Simulation summary

Task: estimate the HSE06-D3(BJ)//r²SCAN+rVV10 result for the reaction OH* + triazole → C2H2N3* + H2O (triazole = 1,2,4-triazole) on amorphous SiO2 with 4.1 OH/nm² (1.45 nm² periodic slab model) (remark: r2SCAN+rVV10 missed its lab check on barriers; one patch of a glass that a learned potential made; the slab has a lower form).
Answer: activation barrier (from the adsorbed state) 1.40 eV and transition-state energy (relative to the separated reactants) 0.16 eV

Task: estimate the HSE06-D3(BJ)//r²SCAN+rVV10 result for the etch step (*Si)SiF3 + *Si-F → *Si + *Si + SiF4(g) (SiF4 leaving, with a neighbour's F; once the site has reacted with 2 F2) on (2×1)-reconstructed Si(100) carrying one F on every dimer atom (in-plane supercell area: 1.18 nm2) (remark: r2SCAN+rVV10 missed its lab check on barriers).
Answer: activation barrier 1.47 eV and reverse barrier (from the adsorbed products) 1.06 eV

Task: estimate the ωB97M-V//r²SCAN+rVV10 result for the reaction PH3(g) + Cl* → PH2* + HCl(g) (exchange with a surface group; the two bonds swap partners) at a surface Ge atom next to Ge on Cl-covered Si(001)-2×1 (2.36 nm² cell) (remark: not checked against measurements).
Answer: activation barrier (from the adsorbed state) 0.81 eV, transition-state energy (relative to the separated reactants) 0.66 eV and reverse barrier (from an intermediate) 0.36 eV